Computed values

| Crystal | System | Theory | Remark | Harmonic wavenumber of the O–H stretching mode [cm^-1] | Oxygen–hydrogen bond length [Å] | net Bader charge of H [e] |
|---|---|---|---|---|---|---|
| hydrogen interstitial in a-SnO2 | q = -1, O–H group with O–Sn = 2.08, 2.14 Å and H···O = 1.53 Å to the next O | r2SCAN | a learned potential made the glass; this method's wavenumbers just missed their lab check | 2521 | 1.028 | 0.63 |
| interstitial hydrogen in amorphous indium antimony oxide (In:Sb = 5:1) | q = -1, O–H group with O–In = 2.15, 2.16 Å and H···O = 1.59 Å to the next O | r2SCAN | a learned potential made the glass; this method's wavenumbers just missed their lab check | 2816 | 1.011 | 0.62 |
| interstitial H in amorphous In-Sn oxide (In:Sn = 1:1) | charge -1, as a hydroxyl whose O is bonded to In at 2.19 Å, Sn at 2.26 Å, In at 2.29 Å, with the next O 1.63 Å from H | r2SCAN | a learned potential made the glass; this method's wavenumbers just missed their lab check | 2940 | 1.005 | 0.62 |
| interstitial H in amorphous In-Sn-Zn-O with an In:Sn:Zn atomic ratio of 1:1:1 | defect charge +1, hydroxyl bridging Sn and In via its O, with bonds of 2.02 and 2.35 Å respectively, H to next O 1.61 Å | r2SCAN | a learned potential made the glass; this method's wavenumbers just missed their lab check | 2920 | 1.005 | 0.63 |
| interstitial hydrogen in amorphous indium niobium oxide (In:Nb = 5:1) | defect charge +1, hydroxyl bridging Nb and In via its O, with bonds of 2.12 and 2.16 Å respectively, H to next O 2.2 Å | r2SCAN | a learned potential made the glass; this method's wavenumbers just missed their lab check | 3668 | 0.971 | 0.62 |
| interstitial hydrogen in amorphous tin zinc oxide (Sn:Zn = 1:1) | q = +1, hydroxyl site: O coordinated by Zn (2.01 Å), Zn (2.15 Å), Sn (2.18 Å), next O 1.62 Å away from H | r2SCAN | a learned potential made the glass; this method's wavenumbers just missed their lab check | 2984 | 1.002 | 0.63 |
| interstitial H in amorphous In-Hf-Zn-O with an In:Hf:Zn atomic ratio of 3:1:2 | q = -1, hydroxyl site: O coordinated by Zn (1.98 Å), In (2.10 Å), In (2.27 Å), next O 1.86 Å away from H | r2SCAN | a learned potential made the glass; this method's wavenumbers just missed their lab check | 3452 | 0.978 | 0.59 |
| interstitial H in amorphous Sn-Zn oxide (Sn:Zn = 2:1) | charge +1, as a hydroxyl whose O is bonded to Sn at 2.07 Å, Sn at 2.13 Å, with the next O 1.78 Å from H | r2SCAN | a learned potential made the glass; this method's wavenumbers just missed their lab check | 3083 | 1.000 | 0.63 |
| interstitial H in amorphous In-Sn-Zn-O with an In:Sn:Zn atomic ratio of 3:1:2 | net charge +1, hydroxide with Zn–O = 2.12 Å, Sn–O = 2.17 Å, In–O = 2.38 Å, shortest noncovalent H···O distance 2.17 Å | r2SCAN | a learned potential made the glass; this method's wavenumbers just missed their lab check | 3646 | 0.972 | 0.58 |